Simulation summary

Within transition-state theory on rev-vdW-DF2//r2SCAN+rVV10 (no better than guessing on published processes), the initial uptake of bis(cyclopentadienyl)ruthenium with no inhibitor on bare Ru(0001) versus amorphous Si2N2O with 1.7 NH2, 3.4 OH and 3.4 NH per nm² (at 10 Pa precursor) (remark: this method missed its lab check on sticking probabilities; first steps on ideal surfaces, not a film's selectivity; one patch of a glass that a learned potential made; the slab has a lower form; this approach missed its lab check on selectivity; uptake on Ru(0001) may be too high) is found to have a log10(R_Ru(0001)/R_Si2N2O) for uptake at 250 °C of 20.1 and a log10(R_Ru(0001)/R_Si2N2O) for uptake at 350 °C of 16.8.